tetragonal AgRh4Sc5 (P4/mmm) by DFT-r2SCAN -> lightness in the CIE L*a*b* color space 72, a* value 9, CIELAB b* 18, C* 20
hexagonal Cu3Ni2Ca (P6/mmm) by DFT-r2SCAN -> lightness in the CIE L*a*b* color space 77, a* value 6, CIELAB b* -6, C* 8